First-principles data

SiO2 on the polar faces of GaN, Ga atom (bonded to 3 N at 1.89 to 2.00 Å and 1 O at 2.01 Å; 2.2 Å from the defect's centre; 0.4 Å into the GaN from the interface at the N face (000-1) of GaN) at interstitial H (charge +1; 2.5 Å into the GaN from the interface at the N face (000-1) of GaN) in a stack by r²SCAN ΔSCF on HSE06 geometries (remark: atoms' shifts narrowly missed their lab check; one small model of the interface) => Ga 2p core-level shift relative to the same atom in the defect-free structure 1.05 eV
glassy Ga2O3, Ga atom (with a share of the trapped electrons; neighbours O at 1.86, 1.92 and 1.96 Å; nearest metal Ga at 2.49 Å; 1.59 Å from the defect) at an O vacancy (charge 0; the missing O was bonded to 3 Ga; nearest metals Ga at 1.6 Å, Ga at 1.6 Å, Ga at 1.9 Å, Ga at 3.4 Å and Ga at 3.5 Å) by HSE06 ΔSCF on r²SCAN geometries (remark: not checked against measurements; a learned potential made the glass) => Ga 2p chemical shift in binding energy, referenced to the average of all Ga sites in the defect-free film 0.02 eV
a-In–Ga–Zn–O with cation ratio In:Ga:Zn = 4:2:3, Ga atom (with a share of the trapped electrons; neighbours O at 1.86, 1.87 and 1.90 Å; nearest metal In at 2.66 Å; 3.66 Å from the defect) at an O vacancy holding one H (charge -1; as H on metal; the missing O was bonded to 2 In and 1 Ga; nearest metals Ga at 1.7 Å, In at 2.1 Å, Zn at 2.7 Å, In at 3.4 Å and Zn at 3.5 Å) by HSE06 ΔSCF on r²SCAN geometries (remark: not checked against measurements; a learned potential made the glass; it may ionize in a larger cell; metals trap two of the electrons, and in HSE06 such forms are almost never as stable as charge +1; includes a lasting rearrangement of the glass; without the cell's charged background, about 0.2 eV higher per unit of positive charge) => Ga 2p chemical shift in binding energy, referenced to the average of all Ga sites in the defect-free film -0.65 eV
a-In–Ga–Zn–O with cation ratio In:Ga:Zn = 3:1:2, Ga atom (neighbours O at 1.82, 1.82, 1.84 and 1.93 Å; nearest metal Zn at 2.80 Å), quenched, defect-free, sample ID 2 by HSE06 ΔSCF on r²SCAN geometries (remark: not checked against measurements; a learned potential made the glass) => Ga 2p chemical shift in binding energy, referenced to the average of all Ga sites in the defect-free film -0.20 eV
amorphous InGaZnO4 (cooled at 270 K/ps), Ga atom (with a share of the trapped electrons; neighbours O at 1.86, 1.87 and 1.95 Å; nearest metal Zn at 2.64 Å; 1.52 Å from the defect) at an O vacancy (charge 0; the missing O was bonded to 1 In, 2 Ga and 1 Zn; nearest metals Ga at 1.5 Å, Zn at 1.7 Å, Ga at 2.4 Å, In at 2.5 Å and In at 3.5 Å) by HSE06 ΔSCF on r²SCAN geometries (remark: not checked against measurements; a learned potential made the glass) => Ga 2p chemical shift in binding energy, referenced to the average of all Ga sites in the defect-free film -0.77 eV
amorphous oxide of Ga and Zn in the atomic ratio 5:1, Ga atom (with a share of the trapped electrons; neighbours O at 1.86, 1.88 and 1.93 Å; nearest metal Ga at 2.45 Å; 1.53 Å from the defect) at an O vacancy (charge 0; the missing O was bonded to 3 Ga; nearest metals Ga at 1.5 Å, Ga at 1.9 Å, Ga at 2.5 Å, Ga at 3.1 Å and Ga at 3.5 Å) by LAK ΔSCF on r²SCAN geometries (remark: not checked against measurements; a learned potential made the glass) => Ga 2p chemical shift in binding energy, referenced to the average of all Ga sites in the defect-free film -0.65 eV
zinc-blende GaAs (F-43m), N on As's site next to a vacancy of As, charge -1, atom: Ga with 1 N at 2.11 Å, 2 As at 2.54 to 2.72 Å and 1 Ga at 2.86 Å, 2.1 Å from the defect by HSE06 ΔSCF on r²SCAN geometries (remark: such values missed their lab check, which had only other elements; one k-point can split like atoms by about 0.3 eV) => ΔEB(Ga 2p) relative to the perfect crystal -0.27 eV
amorphous oxide of In and Ga in the atomic ratio 3:1, Ga atom (neighbours O at 1.88, 1.92, 1.94 and 2.11 Å; H at 1.67 Å; nearest metal In at 3.00 Å; 1.67 Å from the defect) at an O vacancy holding one H (charge -1; as H on metal; the missing O was bonded to 3 In and 1 Ga; nearest metals In at 2.0 Å, Ga at 2.1 Å, In at 2.5 Å, In at 3.3 Å and In at 3.6 Å) by HSE06 ΔSCF on r²SCAN geometries (remark: not checked against measurements; a learned potential made the glass; it may ionize in a larger cell; metals trap two of the electrons, and in HSE06 such forms are almost never as stable as charge +1; includes a lasting rearrangement of the glass; without the cell's charged background, about 0.2 eV higher per unit of positive charge) => Ga 2p chemical shift in binding energy, referenced to the average of all Ga sites in the defect-free film 0.16 eV